Computed values

Within LAK on r²SCAN geometries, an In atom (bonded to 6 O; 3.34 Å from the defect) at an O vacancy (charge +2; the missing O was bonded to 1 In and 2 Ga; nearest metals Ga at 2.1 Å, Ga at 2.2 Å, In at 2.9 Å, In at 3.3 Å and Ga at 3.4 Å) in amorphous In-Ga oxide (In:Ga = 1:2) (remark: such values missed their lab check, which had only other elements; a learned potential made the glass) is found to have a ¹¹⁵In quadrupole coupling C_Q (eQV_zz/h) of -283 MHz.
Within HSE06 on r²SCAN geometries, As_Si at the perfect screw dislocation in Si (space group Fd-3m, no. 227) (Burgers vector 1/2⟨110⟩, line along ⟨110⟩, core structure: glide set, reconstructed with a double period, one defect per 15.4 Å of line) (remark: the same calculation in r2SCAN missed its lab check) is found to have a defect–dislocation interaction energy at defect charge q = +1, with attraction counted as positive of 0.08 eV.
Within PBEsol + non-self-consistent spin-orbit coupling on rescaled r²SCAN geometries, a freestanding (0001) thin film (t = 1.96 nm) of Ta2N (space group P-3m1, no. 164) (12 atomic layers thick, terminated on each side by Ta 1.26 Å above the next N plane before relaxation, current in the [11-20] direction at 300 K) (remark: not checked against measurements) is found to have a ballistic-limit G/W of 14.8 G₀/nm, a G_ballistic/A of 0.589 ×10¹⁵ S/m², a per-area ballistic conductance ratio (G/A)/(G/A)_bulk of 0.900 and a conductivity normalised by its bulk value at the same constant τ of 0.606.
Within rev-vdW-DF2, the reaction C2H5* → CH3CH* + H* on Ir(100) (remark: not checked against measurements) is found to have a reaction energy relative to isolated adsorbed species, without coadsorbate interactions of -0.49 eV.